DFT results

* In3Au2Sb3P2 in C2/m: PBEsol+D3(BJ) (remark: doubtful: it includes the strain energy of another functional's geometry) formation energy referenced to the C2/m phases of In$_3$Au$_2$Sb$_5$ and In$_3$Au$_2$P$_5$ -10.69 meV atom⁻¹